DFT results

At the DFT (r2SCAN) level, the monoclinic Se4VZr (001) surface (space group #4) (13.1 Å thick layer) (remark: doubtful: it includes the strain energy of another functional's geometry) shows a γ_surf of 0.91 J m-2.

At the SG4 level, a neutral nitrogen interstitial defect in tetragonal GaInMg14 (space group #123) (supercell of 64 atoms) (remark: doubtful) shows a DOS within ~0.4 eV of E_F of 0.378 states/eV per atom.

According to DFT (PBEsol), tetragonal BiPdPt8Sc2 (space group #139) (intermediate pair configuration) has a DOS within ~0.4 eV of E_F of 0.512 states/eV per atom and a pair binding energy (negative = bound) of 0.008 eV.

At the DFT (r2SCAN) level, monoclinic Bi2Sb2Sc5Te (space group #12) shows a DOS within ~0.4 eV of E_F of 0.328 states/eV per atom and an excess enthalpy over a mechanical mixture of I4/m Sc5Bi4Te and I4/m Sc5Sb4Te of 0.907 meV per atom.

At the DFT (PBEsol) level, the tetragonal CdHg2Se5Zn2 (100) surface (space group #119) (4.2 Å thick layer) shows a theoretical smallest valence-to-conduction band gap at the same k-point of 1.471 eV.

At the SevenNet-0+D3(BJ) (machine-learned potential) level, a neutral Se-on-Mo antisite (next to 6 S) in WMo3S4Se4 (space group P-6m2) (36-atom cell, from the pure elements) (remark: doubtful) shows a formation energy of 4.26 eV.

According to hybrid DFT (HSE06), the orthorhombic PtSi2Ti (010) surface (space group #31) (16.7 Å thick layer) has a vacuum work function of 3.93 eV.

At the DFT (r2SCAN) level, antimony incorporated on the niobium sublattice (site 1 of 3) in trigonal C2N2Nb3Ta5 (space group #156) (on 1 of 12 sublattice sites) shows an energy of substitution of 4.46 eV.

At the SevenNet-l3i5 (machine-learned potential) level, cubic Pb3S4Zn (space group #221) shows a cell volume per atom of 24.9 Å³/atom.

At the N12-SX level, Se substituting for S (site 2 of 3) in Pb2STe (space group P1) (1 in 6) shows a theoretical largest gap near E_F of 1.016 eV and a theoretical energy gap between occupied and unoccupied states of 1.016 eV.

At the MACE-MPA-0 (machine-learned potential) level, a neutral O vacancy (2-fold site) in Hg2ZnO3 (space group Cmc21) (36-atom cell, from the pure elements) shows a formation energy of 1.71 eV.

At the PET-OMat-S (machine-learned potential) level, tetragonal MgRh5Ti4 (space group #123) shows a cell volume per atom of 15.1 Å³/atom.

At the r2SCAN+SOC level, the orthorhombic AgSeY2 (110) surface (space group #63) (7.8 Å thick layer) shows a DOS within ~0.2 eV of E_F of 0.794 states/eV per atom.

According to hybrid DFT (HSE06), the monoclinic Au3Pd2Sn2 (100) surface (space group #12) (9.2 Å thick layer) (remark: doubtful: it includes the strain energy of another functional's geometry) has a γ_surf of 0.88 J m-2.

At the DFT (PBEsol) level, a neutral Al vacancy (site 3 of 4) in In2Al2N3As (space group Pm) (32-atom cell) (remark: doubtful) shows a DOS within ~0.4 eV of E_F of 0.166 states/eV per atom.

According to DFT (r2SCAN), tetragonal Pt7Si2Zr (space group #139) has a formation enthalpy of -0.94 eV atom⁻¹.

At the DFT (LDA) level, fluorine incorporated on the chlorine sublattice in tetragonal ClCs2I5Nb (space group #107) (on 1 of 4 sublattice sites) shows a DOS within ~0.4 eV of E_F of 0.762 states/eV per atom.

At the MACE-MPA-0 (machine-learned potential) level, the tetragonal H5NiSr2 (100) surface (space group #107) (5.2 Å thick layer) shows a γ_surf of 0.65 J m-2.

According to DFT (r2SCAN), Sb substituting for Pt (next to 5 Se and 1 Te) in Pt2Se3Te (space group C2/m) (1 in 12) has a DOS within ~0.4 eV of E_F of 0.267 states/eV per atom.

At the DFT (PBEsol) level, zirconium incorporated on the copper sublattice in 2H-AlCuO2 (space group #194) (on 1 of 8 sublattice sites) shows a total spin moment per cell of 1.049 Bohr magnetons and a highest spin moment of any atom of 0.212 Bohr magnetons.

At the DFT (LDA) level, monoclinic BiIn3S6 (space group #11) (remark: doubtful: it includes the strain energy of another functional's geometry) shows a formation enthalpy of -0.60 eV atom⁻¹.

At the DFT (PBEsol) level, selenium incorporated on the oxygen sublattice (site 4 of 4) in beta-Li3O4Ta (space group #15) (on 1 of 16 sublattice sites) shows an energy of substitution of 4.91 eV.

At the r2SCAN+D3(BJ) level, triclinic Br2Se2Zr (space group #2) shows a hole eff. mass (directional harmonic avg.) of 1.504 m0.

At the DFT (r2SCAN) level, a neutral silver-on-aluminum antisite in tetragonal AgAl2LiSe4 (space group #121) (supercell of 40 atoms) shows an average outward displacement of the defect's nearest neighbors of 0.212 Å and a largest host-atom relaxation distance of 0.216 Å.

At the SOGGA level, rhombohedral Cu2Hf4Ti3Zr3 (space group #166) shows a cell volume per atom of 18.8 Å³/atom.

According to vdW-DF2, monoclinic O12Ta4TiV (space group #8) has a magnetization M of 0.22 μB per atom.

At the hybrid DFT (HSE06) level, the tetragonal LiO4RbW (100) surface (space group #82) (8.6 Å thick layer) shows a γ_surf of 0.28 J m-2.

At the HISS level, a neutral S vacancy in a sheet of Ni2Se3S (36-atom cell) shows a theoretical energy gap between occupied and unoccupied states of 0.104 eV.

According to DFT (PBEsol), a neutral Mn interstitial in CsMnCrF6 (space group P312) (27-atom cell) has a total spin moment per cell of 31 Bohr magnetons and a highest spin moment of any atom of 4.539 Bohr magnetons.

According to DFT (PBEsol), a (10-10)-oriented slab of Ga4MgSr (about 12 Å thick, orientation given in the ordered crystal's axes, with aluminum in place of the outermost gallium) has a vacuum work function of 4.14 eV.

According to DFT (PBEsol), BaSrIrGa (space group Cm) has a θ_D^el of 106.3 K.

According to DFT (LDA), a neutral Cd vacancy (site 3 of 3) in Cd3InAlO6 (space group R3m) (33-atom cell) (remark: doubtful: the moment doesn't fit the electron count, so bands are partly filled on this k-mesh) has a total spin moment per cell of 1.756 Bohr magnetons and a highest spin moment of any atom of 0.333 Bohr magnetons.